DFT results

1. SnHg$_{2}$NiLi$_{4}$ in R3m, +1.6% uniaxial strain parallel to [0001]: LDA density of states within about 0.2 eV of the Fermi energy 0.342 states/eV per atom
2. cubic vanadium(II) oxide: LDA (remark: not the ground state; doubtful) density of states within about 0.2 eV of the Fermi energy 1.105 states/eV per atom, average v$_{F}$ 4.655 10⁵ m/s
3. PtIrMoW in Pmm2, -1% uniaxial strain parallel to [001]: r2SCAN density of states within about 0.2 eV of the Fermi energy 0.471 states/eV per atom, average v$_{F}$ 5.694 10⁵ m/s, strain energy per atom 2.265 meV atom⁻¹, longitudinal stress in uniaxial tension (+) or compression (−) -5.132 GPa
4. CuCdO$_{2}$ in R3m, +1% uniaxial strain parallel to [0001]: SCAN density of states within about 0.2 eV of the Fermi energy 0.572 states/eV per atom, average v$_{F}$ 1.782 10⁵ m/s, spin polarisation in the vicinity of the Fermi level -93.00 %, maximum spin magnetic moment on a single atom 0.622 Bohr magnetons
5. WHf$_{2}$N$_{3}$ in Immm, under 12 GPa pressure: PBE density of states within about 0.2 eV of the Fermi energy 0.352 states/eV per atom
6. NbWTe4 in P-6m2: r2SCAN density of states within about 0.2 eV of the Fermi energy 0.528 states/eV per atom
7. AlRuBi$_{2}$O$_{6}$ in I4/m: LDA+U density of states within about 0.2 eV of the Fermi energy 0.525 states/eV per atom, spin polarisation in the vicinity of the Fermi level -71.83 %, maximum spin magnetic moment on a single atom 0.763 Bohr magnetons
8. VW2Ge3Si3 in Cm, -4.5% biaxial strain in the (001) plane, other dimensions held: PBE density of states within about 0.2 eV of the Fermi energy 0.297 states/eV per atom
9. AlB$_{3}$N$_{2}$As$_{2}$ in Pmm2, cell parameters taken from AlB$_{3}$N$_{2}$P$_{2}$: rVV10 (remark: doubtful: this method may have relaxed the cell to another structure than the given one) density of states within about 0.2 eV of the Fermi energy 0.283 states/eV per atom
10. ZrHfN$_{2}$ in P4/mmm: WC density of states within about 0.2 eV of the Fermi energy 0.307 states/eV per atom, average v$_{F}$ 10.13 10⁵ m/s
11. InPd$_{5}$As in P4/mmm, -1% equibiaxial strain in (001): AM05 density of states within about 0.2 eV of the Fermi energy 0.176 states/eV per atom
12. MoReS2Se2 in P3m1, at 3 GPa: r2SCAN density of states within about 0.2 eV of the Fermi energy 0.424 states/eV per atom
13. NaCl-type gallium(III) phosphide: PBE density of states within about 0.2 eV of the Fermi energy 0.550 states/eV per atom, average v$_{F}$ 7.972 10⁵ m/s, total energy per atom referenced to the zinc-blende (B3) structure 406.8 meV atom⁻¹
14. SnIn$_{3}$Cu$_{2}$ in Amm2, under 4.5 GPa pressure: r2SCAN density of states within about 0.2 eV of the Fermi energy 0.348 states/eV per atom
15. RuV$_{6}$Ge in Pm-3: AM05 density of states within about 0.2 eV of the Fermi energy 0.867 states/eV per atom
16. AlTaHfC in P-3m1, -1.2% uniaxial strain parallel to [0001]: PBEsol density of states within about 0.2 eV of the Fermi energy 0.302 states/eV per atom
17. WTaS$_{2}$Se$_{2}$, nanosheet: PBEsol density of states within about 0.2 eV of the Fermi energy 0.487 states/eV per atom
18. VTiTa$_{2}$Si$_{4}$ in P2/m: PBEsol density of states within about 0.2 eV of the Fermi energy 0.683 states/eV per atom
19. Mn$_{4}$H$_{5}$ in P-42m, cell parameters taken from Ti$_{4}$H$_{5}$: TPSS density of states within about 0.2 eV of the Fermi energy 0.364 states/eV per atom, spin polarisation in the vicinity of the Fermi level -38.87 %, maximum spin magnetic moment on a single atom 3.445 Bohr magnetons
20. NbWS4, sheet: r2SCAN density of states within about 0.2 eV of the Fermi energy 0.393 states/eV per atom
21. Ti2MoNiSi4 in Pm, +6.75% shear strain between [010] and [001]: PBEsol density of states within about 0.2 eV of the Fermi energy 0.381 states/eV per atom, strain energy per atom 30.04 meV atom⁻¹, shear stress σ$_{s}$ 10.19 GPa
22. NiZr$_{6}$Te$_{2}$ in P-62m, +2.4% equibiaxial strain in (0001): LDA density of states within about 0.2 eV of the Fermi energy 0.687 states/eV per atom
23. FeCrCl$_{4}$ in Cm: rev-vdW-DF2 density of states within about 0.2 eV of the Fermi energy 0.597 states/eV per atom, spin polarisation in the vicinity of the Fermi level -51.55 %, maximum spin magnetic moment on a single atom 3.592 Bohr magnetons
24. SnCuCe in P6$_{3}$mc, cell parameters taken from CeAgSn: PBEsol (remark: doubtful) density of states within about 0.2 eV of the Fermi energy 2.252 states/eV per atom
25. NiInO$_{3}$ in P6$_{3}$/mmc: r2SCAN (remark: doubtful) density of states within about 0.2 eV of the Fermi energy 0.327 states/eV per atom
26. InHg$_{2}$As in P6$_{3}$/mmc, under 2 GPa pressure: PBE (remark: doubtful) density of states within about 0.2 eV of the Fermi energy 0.245 states/eV per atom
27. CoIrMn$_{2}$Ge$_{2}$ in P-6m2: LDA density of states within about 0.2 eV of the Fermi energy 0.737 states/eV per atom, spin polarisation in the vicinity of the Fermi level -3.69 %, maximum spin magnetic moment on a single atom 2.678 Bohr magnetons
28. B20 manganese silicide, +0.8% uniaxial strain parallel to [111]: r2SCAN (remark: doubtful: the run may have ended in a false, metastable or unconverged electronic or spin state) density of states within about 0.2 eV of the Fermi energy 0.494 states/eV per atom, spin polarisation in the vicinity of the Fermi level 5.79 %, maximum spin magnetic moment on a single atom 2.117 Bohr magnetons [experiment: unstrained MnSi (B20, P213): ordered moment 0.4 μB (for Mn, approximate, helical ordered state)]
29. AuNi$_{3}$ in Imm2, biaxially strained by +1.5% in the (010) plane, cell otherwise fixed: PBEsol density of states within about 0.2 eV of the Fermi energy 1.746 states/eV per atom, average v$_{F}$ 1.697 10⁵ m/s, spin polarisation in the vicinity of the Fermi level -76.67 %, maximum spin magnetic moment on a single atom 0.576 Bohr magnetons, strain energy per atom 7.775 meV atom⁻¹, average of the two in-plane principal stresses (tension taken as positive) 6.465 GPa
30. AgBiGe2P4 in I-4, +1% biaxial strain in the (001) plane: PBE density of states within about 0.2 eV of the Fermi energy 0.142 states/eV per atom, strain energy per atom 0.827 meV atom⁻¹, average of the two in-plane principal stresses (tension taken as positive) 0.556 GPa
31. TiSnTaS6 in P3m1, +2% biaxial strain in the (0001) plane: PBE+D3(BJ) density of states within about 0.2 eV of the Fermi energy 0.315 states/eV per atom, strain energy per atom 7.939 meV atom⁻¹, average of the two in-plane principal stresses (tension taken as positive) 3.341 GPa
32. Si7C in P-43m, -3% biaxial strain in the (001) plane: PBEsol density of states within about 0.2 eV of the Fermi energy 0.108 states/eV per atom, strain energy per atom 19.97 meV atom⁻¹, average of the two in-plane principal stresses (tension taken as positive) -6.309 GPa